Computed values

Formula; Space group; System; Theory; Remark; Result; experimental value
orthorhombic chromic anhydride; Ama2; under biaxial strain of -3.6% in the (001) plane, other dimensions fixed; PBE+D3(BJ); doubtful; hole effective mass (harmonic mean over directions) 2.363 m_e; -
wurtzite AlN; P63mc; +2.4% shear strain between [0001] and [11-20]; GLLB-SC; -; computed Eg (direct) 6.507 eV; unstrained AlN (2H, P63mc): band gap 6.2 eV (direct)
monoclinic Al4GaInN6; Cm; under biaxial strain of +1.6% in the (100) plane, other dimensions fixed; GGA-PBEsol; -; "total energy per atom referenced to zero strain 7.439 meV per atom; mean in-plane normal stress in the tension-positive convention 6.531 GPa"; -
C14 Mn2Ta; -; -; GGA-PBEsol; -; "density of states within about 0.4 eV of the Fermi energy 1.407 states/eV per atom; near-EF spin polarization 0.07 %; max. atomic spin moment ms 0.235 μ_B"; -